First-principles data

PBE0@PBE run on Al1 B2 Ga1 N4(11-20) surface in P3m1, t_film = 4.3 Å finished: ionization energy = 6.2 eV
DFT-PBE run on Zr2Hf4C5N in C2 finished: mean density of states in a window of roughly ±0.4 eV centred on E_F = 0.160 states/eV per atom, ZrHf2N3–ZrHf2C3 mixing energy (Immm endmembers as reference) = -39.05 meV atom⁻¹
GLLB-SC run on Cd2 Mg4 S1 Se2 Te3 in Cm (remark: doubtful) finished: directional harmonic mean hole mass ⟨1/m_h*⟩⁻¹ = 0.541 m₀
MACE-MPA-0 (machine-learned potential) run on ScHf4N5 in I4/m, (001) surface, 4.5 Å film finished: surface energy per unit area = 1.3 J m-2
DFT (LDA) run on Ga1 N3 Sc2(001) surface in I4/mmm, t_film = 6.6 Å finished: ionization energy = 3.8 eV
DFT (LDA) run on ordered AlP0.5Sb0.5(11-20) surface in R3m, t_film = 10.3 Å finished: ionization energy = 5.2 eV
RPBE run on zinc metastannate(100) surface in C2/m, t_film = 18.9 Å finished: CBM depth below vacuum = 5.3 eV
DFT-PBE run on Au1 Ge1 Lu1(11-20) surface in P63mc, t_film = 6.7 Å finished: mean NN distance = 2.762 Å, z_max − z_min of the slab's atomic positions = 5.087 Å, minimum atomic pair distance r_min = 2.667 Å
PBEsol+D3 run on Bi1 Sb1 Te3 in P2/m, freestanding sheet, 2 layers thick finished: theoretical band gap = 0.5 eV
DFT (r2SCAN) run on CsCl-type cobalt aluminide, neutral Co-on-Al antisite defect, Co-rich limit, 32-atom supercell finished: energy of formation = 0.6 eV
PBE+D3(BJ) run on WMoSSe3 in P3m1, neutral Se vacancy (site 1 of 3), 24-atom cell finished: average nearest-neighbor outward relaxation at the defect site = -0.030 Å, greatest distance moved by any host atom = 0.044 Å
DFT-PBEsol run on Be1 O2 Zn1(110) surface in I-42d, t_film = 6.0 Å finished: ionization energy = 6.3 eV
DFT-PBE run on Co1 Fe1 Ni1 in I4mm, Fe-site Ga, 1/9 substitution finished: substitution energy = -0.6 eV
DFT-PBE run on AuAg3Cu8Sn4 in Cm, neutral Au-on-Ag antisite (next to 2 Ag, 1 Au, 5 Cu and 4 Sn), 32-atom cell finished: mean density of states in a window of roughly ±0.4 eV centred on E_F = 0.303 states/eV per atom
DFT-PBEsol run on KNaI2 in R-3m finished: unit-cell edge length a = 4.720 Å, c-axis lattice parameter = 23.43 Å
DFT (r2SCAN) run on Ti2CSn MAX phase(11-20) surface, t_film = 7.9 Å finished: mean density of states in a window of roughly ±0.2 eV centred on E_F = 0.543 states/eV per atom